| Crystal | System | Method | Remark | ω_harm (intensity-weighted mean) [cm-1] | Harmonic wavenumber with deuterium substituted for hydrogen [cm-1] |
|---|---|---|---|---|---|
| NH2/H-terminated Si(100)-(2×1) (one of each per dimer, all NH2 on the same side of the dimer row) | band of the bend of SiH bonded to three Si (2 modes per cell) at the reacting site after the step N-H* + SiMe3(NMe2) → N-SiMe3* + HNMe2, cell covering 1.2 square nanometres | r2SCAN+rVV10 | the product may have lower forms | 615 | 456 |